crystal  functional  computed smallest direct gap [eV]
tetragonal scheelite BiVO₄  GW (G0W0@PBE)  3.403